{"formula": "unsupported 6-cation-layer ZrO2 (-111) slab cleaved from the monoclinic P21/c phase", "case": "2×1 cell, bare, 2 Al on Zr sites and 1 O vacancy per 89 Å² cell, dopants in the outermost cation layer", "xc": "r²SCAN+rVV10", "remark": "not checked against measurements", "⟨ECoN⟩ of Al": 4.8, "average bond length d_avg at the Al site [Å]": 1.877, "average atoms-in-molecules (AIM) charge on aluminum [e]": 2.50, "minimum Al–Al separation [Å]": 3.56, "distance from the O vacancy to the nearest Al atom [Å]": 2.30, "mean Δ(bond vector) far from dopants [Å]": 0.02}